SiH2(NHtBu)2 adsorbed on α-cristobalite SiO2(101) with 4.9 Si-CH3 per nm², coverage 0.61 per nm², intact by r2SCAN+rVV10 -> energy cost of deforming the surface to its adsorbed geometry 0.03 eV, molecular deformation energy on adsorption 0.08 eV, interaction energy of the deformed adsorbate and surface -0.61 eV, dispersion component of the adsorption energy from the nonlocal correlation functional -0.45 eV